SnTe5Zn4 (Imm2) | PET-OMat-S (machine-learned potential) | V/N 32.4 A^3/atom
AgBiOSe (P4/nmm) | DFT-PBEsol | E_form -0.69 eV/atom
InSb2Sn (P4/mmm), ε_biax = -3% in the (001) plane | DFT-r2SCAN (remark: doubtful) | total energy per atom referenced to zero strain 26.78 meV/atom
Ag2GeS3 (Cmc21), ε_biax = +0.8% in the (100) plane | DFT-PBEsol | hole effective mass mh* harmonically averaged over directions 0.848 m_0 | total energy per atom referenced to zero strain 0.657 meV/atom | average in-plane normal stress (+ tensile, − compressive) 0.650 GPa